the reaction AsO(OH)$_{2}$⁺(g) → AsO(OH)⁺(g) + OH(g) was studied in ωB97M-V//ωB97X-D3(BJ) (remark: not checked against measurements), where its dissociation energy at 0 K equals 2.89 eV.
Within ωB97M-V//ωB97X-D3(BJ), the gas-phase dissociation GaF3(PMe3)⁺ (in loosely held pieces) → GaF3⁺ + PMe3 (remark: not checked against measurements) is found to have a dissociation energy at 0 K of 6.30 eV.
Within ωB97M-V//ωB97X-D3(BJ), the gas-phase dissociation Rh(Me-amd)⁺ → Rh + Me-amd⁺ (rearranged) (Me-amd: N,N'-dimethylacetamidinato) (remark: not checked against measurements; a ground state's spin is unsure; an atom's spin-orbit lowering may be too small) is found to have a dissociation energy at 0 K of 4.90 eV.
I loss from GeCl$_{2}$I⁺ to give GeCl$_{2}$⁺ in the gas phase was studied in ωB97M-V//ωB97X-D3(BJ) (remark: not checked against measurements), where its dissociation energy at 0 K equals 2.62 eV.
the gas-phase dissociation InMe2(NCO)⁻ → InMe(NCO)⁻ + CH3 was studied in ωB97M-V//ωB97X-D3(BJ) (remark: not checked against measurements), where its dissociation energy at 0 K equals 1.44 eV.
Within ωB97M-V//ωB97X-D3(BJ), the gas-phase dissociation SnMe3Et⁺ → SnMe3⁺ + C2H5 (remark: not checked against measurements) is found to have a dissociation energy at 0 K of 0.97 eV.
the dissociation of HfHF$_{2}$⁻ into HfHF⁻ and F in the gas phase was studied in ωB97M-V//ωB97X-D3(BJ) (remark: not checked against measurements), where its dissociation energy at 0 K equals 7.15 eV.
Within ωB97M-V//ωB97X-D3(BJ), the gas-phase dissociation Sn(OH)(Me-amd)⁻ (rearranged) → Sn(Me-amd) + OH⁻ (Me-amd: N,N'-dimethylacetamidinato) (remark: not checked against measurements) is found to have a dissociation energy at 0 K of 2.45 eV.
Within ωB97M-V//ωB97X-D3(BJ), the gas-phase dissociation MgCl(NHtBu)⁺ → MgCl⁺ + NHtBu (remark: not checked against measurements) is found to have a dissociation energy at 0 K of 3.13 eV.
Within ωB97M-V//ωB97X-D3(BJ), the gas-phase dissociation Pd(acac)⁻ → Pd + acac⁻ (acac: acetylacetonato) (remark: not checked against measurements) is found to have a dissociation energy at 0 K of 0.50 eV.
Within ωB97M-V//ωB97X-D3(BJ), the gas-phase dissociation RuO2F2⁻ → RuO2F + F⁻ (remark: not checked against measurements) is found to have a dissociation energy at 0 K of 3.29 eV.
Within ωB97M-V//ωB97X-D3(BJ), the gas-phase dissociation Sb(OEt)2⁻ → Sb(OEt)⁻ + OEt (remark: not checked against measurements; a structure keeps a stray imaginary mode) is found to have a dissociation energy at 0 K of 2.88 eV.
the gas-phase dissociation PtO(OH)2⁺ → PtO(OH)⁺ + OH was studied in ωB97M-V//ωB97X-D3(BJ) (remark: not checked against measurements; unsure, as CCSD(T) disagrees), where its dissociation energy at 0 K equals 2.68 eV.
Within ωB97M-V//ωB97X-D3(BJ), the gas-phase dissociation GaMe2(hfac)⁺ → GaMe2 + hfac⁺ (rearranged) (hfac: hexafluoroacetylacetonato) (remark: not checked against measurements) is found to have a dissociation energy at 0 K of 5.83 eV.
the gas-phase release of a singly charged hydrogen cation from TeHCl⁺ to form TeCl was studied in ωB97M-V//ωB97X-D3(BJ) (remark: not checked against measurements), where its dissociation energy at 0 K equals 7.08 eV.
Within ωB97M-V//ωB97X-D3(BJ), the gas-phase dissociation Ru(EtCp)Me⁻ → RuMe + EtCp⁻ (remark: not checked against measurements; a ground state's spin is unsure) is found to have a dissociation energy at 0 K of 2.61 eV.